Simulation summary

NO adsorbed on hydroxylated bixbyite Y2O3(111), with 3.1 bridging OH per nm², coverage 0.52 per nm², intact | rev-vdW-DF2//r2SCAN+rVV10 (remark: not checked against measurements) | adsorption energy (negative if bound): -0.52 eV
HCl adsorbate on non-crystalline SiO2 with an areal density of 4.1 OH groups per nm², adsorbed as the whole molecule, 0.69 per square nanometre | ωB97M-V//r2SCAN+rVV10 (remark: the same calculation in r2SCAN+rVV10 missed its lab check; one small patch, and a learned potential made the glass; the surface is metastable, as it has a lower form) | adsorption energy (negative if bound): -0.41 eV
EtI adsorbed on Si(100)-(2×1), with one H on each dimer atom, coverage 0.85 per nm², intact | RPBE-D3//r2SCAN+rVV10 (remark: not checked against measurements) | adsorption energy (negative if bound): -0.30 eV
MoOCl2 adsorbed on the Mo/N-terminated (001) surface of β-Mo2N | r2SCAN+rVV10//rev-vdW-DF2 (remark: the same calculation in rev-vdW-DF2 missed its lab check; some starts fell apart, so it may be short-lived) | adsorption energy (negative if bound): -5.20 eV | formation energy (against Mo(s), HCl(g), H2O(g) and H2(g)): -4.24 eV
ZrCp(NMe2)3 adsorbed on a free monolayer of h-BN, coverage 0.74 per nm², intact | RPBE-D3//r2SCAN+rVV10 (remark: not checked against measurements) | adsorption energy (negative if bound): -0.66 eV
AlH3(N(CH3)3)* on Rh(111) | rev-vdW-DF2 (remark: this method missed its lab check) | adsorption energy (negative if bound): -4.02 eV | formation energy (against Al(s), CH4(g), NH3(g) and H2(g)): -1.41 eV
OH adsorbed on bare GaN(10-10), coverage 1.01 per nm², intact | ωB97M-V//r2SCAN+rVV10 (remark: not checked against measurements) | adsorption energy (negative if bound): -2.78 eV
GaMe3 adsorbed on bare α-MoO3(010), adsorbed as the whole molecule, 0.77 per square nanometre | RPBE-D3//r2SCAN+rVV10 (remark: not checked against measurements; the gap nearly closes, so it's sensitive to the cell and method; at best metastable, as a reacted form is lower in r2SCAN+rVV10) | adsorption energy (negative if bound): -0.38 eV